Computed values

Within PBEsol+SOC, a film, in (001) orientation, of Cr₂ZrS₄ (~11 Å thick, indexed on the ordered crystal's axes) is found to have a magnetic moment per atom of 0.86 Bohr magnetons per atom. the YPt₂Al (112̄0) surface (R3̄m, #166) (4.3 Å thick) was studied in optB88-vdW, where its work function equals 4.19 eV. A Hf_Ti center in TiPo (P6₃/mmc, #194) (25% Hf doping) was studied in DFT-LDA, where its D(E) averaged from about 0.4 eV below to about 0.4 eV above E_F equals 0.766 states/eV per atom. Ca4AgCuN2 (Amm2) was studied in DFT (PBEsol), where its mean atomic volume equals 19.1 Å³ per atom. Within HSE06 hybrid DFT, Ga2BN2As (Imm2) is found to have a unit cell dimension a of 3.262 Å, a b-axis length of 9.359 Å, a unit-cell edge length c of 4.761 Å, a crystallographic density D_x of 5.785 g/cc, a mean NN distance of 1.803 Å and an average distance d_avg from As to the 2 nearest atoms of 2.064 Å. Within sX-LDA, Sr2CuCrO3S (P4/nmm) is found to have a magnetic moment per atom of 0.38 Bohr magnetons per atom. Within r2SCAN meta-GGA, a Te_S center (site 2 of 6) in Cd₇S₆Se (R3m, #160) (1 out of 18) is found to have a ΔE_sub of 0.74 eV. the Au₅In (110) surface (P2/m, #10) (5.7 Å thick) was studied in DFT (PBEsol) (remark: doubtful: the cells may differ in a second way, such as a distortion that only some of them made, so their differences needn't come from the stated change), where its work function equals 4.96 eV. Within r2SCAN+rVV10, Ti substituting for P in BaMnP2S8 (P-3) (1 in 6) is found to have a net spin magnetisation per cell of 8.007 μB and a largest local magnetic moment (spin contribution) of 3.100 μB. the MgAuIn (110) surface (F4̄3m, #216) (6.8 Å thick) was studied in DFT (PBEsol), where its surface energy σ equals 0.91 J m-2. A film, in (110) orientation, of Al₂SbBi (around 9 angstroms thick, outermost bismuth swapped out for phosphorus) was studied in r2SCAN meta-GGA, where its conduction band minimum below the vacuum level equals 4.07 eV. Within HSE06 hybrid DFT, the MgPbSnSe₃ (112̄0) surface (P3m1, #156) (6.2 Å thick) is found to have a conduction band minimum below the vacuum level of 3.92 eV. the HgAs₂ (112̄0) surface (P3̄m1, #164) (7.4 Å thick) was studied in r2SCAN meta-GGA (remark: doubtful: it includes the strain energy of another functional's geometry), where its surface energy σ equals 0.10 J m-2. Within PET-OMAD-S (machine-learned potential), ordered W₀.₅Mo₀.₅Pt₂ (P4/mmm, #123) is found to have a mean atomic volume of 15.0 Å³ per atom. L12 Ni3Sn (Pm-3m) was studied in MS-B86bl, where its D(E) averaged from about 0.4 eV below to about 0.4 eV above E_F equals 0.759 states/eV per atom. Within r2SCAN meta-GGA, Si substituting for Ge in Sr2Zn2GeSn (P-6m2) (1 in 4) is found to have a D(E) averaged from about 0.4 eV below to about 0.4 eV above E_F of 0.261 states/eV per atom. the Ca₂PbBr₆ (101̄0) surface (P3̄1m, #162) (12.6 Å thick) was studied in r2SCAN meta-GGA, where its calculated direct band gap equals 4.172 eV. Within r2SCAN meta-GGA, NiAgCu₂Al₆ (Cm, #8) is found to have a D(E) averaged from about 0.4 eV below to about 0.4 eV above E_F of 0.231 states/eV per atom. A neutral V_Fe center in a sheet of FePd₂O₆ (36-site supercell) was studied in DFT (PBEsol), where its work function equals 7.26 eV. the Cu₅Ge (100) surface (Cmmm, #65) (7.3 Å thick) was studied in r2SCAN meta-GGA, where its D(E) averaged from about 0.2 eV below to about 0.2 eV above E_F equals 0.315 states/eV per atom. Within optB86b-vdW, Mo substituting for Mn in TiMnCoSn (F-43m) (1 in 8) is found to have a calculated ε(lowest unoccupied) − ε(highest occupied) of 0.000 eV. the Zr₅Te₄ (001) surface (I4/m, #87) (5.7 Å thick) was studied in r2SCAN meta-GGA, where its surface energy σ equals 1.08 J m-2. Within HSE06 hybrid DFT, a Ge_Bi center in bismuth indate (Pnma, #62) (1 out of 8) is found to have a calculated widest gap in the density of states around E_F of 1.966 eV, a calculated ε(lowest unoccupied) − ε(highest occupied) of 1.966 eV, a net spin magnetisation per cell of 1 μB and a largest local magnetic moment (spin contribution) of 0.167 μB. A neutral Si_Ge center in HfGe₂Si₃N₈ (R3̄m, #166) (vs. pure elements, 28 atoms/cell) was studied in MACE-MPA-0 (machine-learned potential), where its formation energy equals -1.84 eV.